Within HSE06+D3(BJ), a Ge_Sn center (site 1 of 3) in Sn5S8Se2 [P-3m1] (1 of 15 replaced) is found to have an energy of substitution of 0.92 eV.
A Pb_Ge center in TaGe2 [P3_212] (1 of 18 replaced) was studied in r2SCAN, where its energy of substitution equals 1.89 eV.
Within PBEsol, S substituting for O (site 3 of 4) in V2TiMoO8 [Cmm2] (1 in 16) is found to have an energy of substitution of 4.06 eV.
Within TM, a Ni_Sn center in cassiterite (SnO2) (1 of 8 replaced) (remark: doubtful: it includes the strain energy of another functional's geometry) is found to have an energy of substitution of 4.49 eV.
A Br_Se center in Ge4SeTe3 [Cm] (1 of 4 replaced) was studied in BLYP (remark: doubtful: it includes the strain energy of another functional's geometry), where its energy of substitution equals 0.49 eV.
Within PBEsol, a Li_Mo center in gamma-MoC (1 of 18 replaced) is found to have an energy of substitution of 3.97 eV.
Within MS-B86bl, Nb substituting for Hf in Hf2ZrTaSi2 [Fmm2] (1 in 12) (remark: doubtful: it includes the strain energy of another functional's geometry) is found to have an energy of substitution of 0.28 eV.
Within WC, Sn substituting for Al in NiCuZnAl [P4mm] (1 in 8) (remark: doubtful: it includes the strain energy of another functional's geometry) is found to have an energy of substitution of 1.58 eV.
A Se_O center in β-PbO2 (1 of 16 replaced) was studied in PBEsol, where its energy of substitution equals 2.49 eV.
Within PBEsol, a Ge_Al center in SrTiPt2Al [I-4m2] (1 of 5 replaced) is found to have an energy of substitution of 0.28 eV.
Within LDA, Cd substituting for Ag in TiMo5IrAg [Pmm2] (1 in 4) (remark: doubtful: it includes the strain energy of another functional's geometry) is found to have an energy of substitution of -0.07 eV.
A Ni_Pt center (12-fold site) in CoPt2 [P-62m] (1 of 18 replaced) was studied in r2SCAN, where its energy of substitution equals 0.00 eV.
Within r2SCAN, a Zn_Au center in LaAuO3 [P2_1/m] (1 of 6 replaced) (remark: doubtful) is found to have an energy of substitution of -1.08 eV.
Within LDA, a Mg_In center (site 2 of 5) in In5GaP4Sb2 [Cm] (1 of 15 replaced) (remark: doubtful: it includes the strain energy of another functional's geometry) is found to have an energy of substitution of -0.10 eV.
Within PET-OMat-S (machine-learned potential), Sc substituting for Ti in TiMnCoPt [F-43m] (1 in 8) is found to have an energy of substitution of -0.23 eV.
Within r2SCAN, an O_F center in alpha-AlF3 (1 of 24 replaced) is found to have an energy of substitution of 3.76 eV.